At the HSE level, the Mn_{Ga} defect in 3C-GaP (charge 0, spin 2, about C3v symmetry, nucleus: Mn with 4 P at 2.40 to 2.42 Å, part of the defect and with the most spin) (remark: transition-metal guests' couplings missed their lab check; the orbital term is left out, and may be large) shows a principal ⁵⁵Mn hyperfine value (smallest in size) of -66.1 MHz, a principal ⁵⁵Mn hyperfine value (middle in size) of -66.1 MHz, a principal ⁵⁵Mn hyperfine value (largest in size) of -90.8 MHz and a core-polarization part of the isotropic ⁵⁵Mn hyperfine coupling of -267 MHz.